First-principles data

## InN₂Sc (space group C2)
DFT-PBE results
static permittivity: 53

## GeMg₂O₆Si (space group Cc), strained +3% in shear between [100] and [010]
rigid-ion Morse (force field) results
shear stress: 0.853 GPa

## BrClTi (space group F-43m)
DFT-PBE results
largest spin moment on one atom: 1.636 μB
energy relative to the P4/nmm order: -4.489 meV/atom

## CF₅Y₃ (space group P-62m)
AM05 results
remark: doubtful
hole mass (harmonic mean over directions): 0.544 m_e

## Ag₃Pd₃Sn₂ (space group Pmm2), -2.4% biaxial strain parallel to (100), zero out-of-plane strain
DFT-r2SCAN results
computed band gap: 0.0 eV

## YLuAl2O6 (space group R3)
SCAN results
computed smallest direct gap: 5.956 eV

## Cs₃Cu₂F₉Mn (space group P4/mmm)
DFT-r2SCAN results
net moment: 0.2 μB per atom

## In₂OTe (space group R-3m)
SevenNet-0 (machine-learned potential) results
energy of formation: -0.5 eV per atom